cubic HgCr2Se4 in Fd-3m by revPBE → longitudinal sound speed c_l 3.80 km s⁻¹, transverse sound speed c_T 1.95 km s⁻¹, characteristic Debye temperature Θ 225 K [expt.: Debye temperature 540 K (spinel, high temperature range)]
orthorhombic CsGdCdSe3 in Cmcm by HSE06 → calculated bandgap 3.1 eV [expt.: band gap 2.54 eV (single crystal, (001) face)]